- normal spinel magnesium indium sulfide: r2SCAN, averaged at 300 K avg. m_h* 1.95 m₀
- lithium metaplumbate (Li2PbO3) (C2/c, No. 15): r2SCAN, averaged at 300 K avg. m_h* 1.73 m₀
- delafossite copper tantalum nitride (R-3m, No. 166): r2SCAN+rVV10, averaged at 300 K avg. m_h* 0.39 m₀
- SnO (Iba2): r2SCAN+rVV10, averaged at 300 K avg. m_h* 0.77 m₀
- double perovskite Sr2MgTeO6 (I4/m, No. 87): a calculation of effective masses (r2SCAN on HSE06's structure, without spin-orbit coupling) avg. m_h* 1.93 m₀, conduction-band density of states effective mass 0.44 m₀, minimum directional electron effective mass 0.42 m₀, electron effective mass in the heaviest direction 0.47 m₀, energy separation to the next conduction band at the CBM 2.52 eV, m*_DOS,h 7.31 m₀
- TlFeO2 (I-42d, No. 122): r2SCAN+rVV10, averaged at 300 K avg. m_h* 1.90 m₀
- Cd3AsSeCl (Cm, No. 8): r2SCAN, averaged at 300 K avg. m_h* 0.45 m₀
- zinc titanium nitride (ZnTiN2) (Pmc2_1, No. 26): r2SCAN, averaged at 300 K avg. m_h* 1.36 m₀
- AlGeTe (R-3m, No. 166): r2SCAN, averaged at 300 K avg. m_h* 0.31 m₀
- Ra2LuSbO6 (Fm-3m, No. 225): a calculation of effective masses (r2SCAN on HSE06's structure, without spin-orbit coupling) avg. m_h* 2.90 m₀, conduction-band density of states effective mass 0.33 m₀, minimum directional electron effective mass 0.34 m₀, electron effective mass in the heaviest direction 0.34 m₀, energy separation to the next conduction band at the CBM 1.80 eV, m*_DOS,h 12.85 m₀
- NaSbS2 (R-3m): r2SCAN, averaged at 300 K avg. m_h* 1.04 m₀
- LiBeP (P4/nmm, No. 129): r2SCAN, averaged at 300 K avg. m_h* 0.39 m₀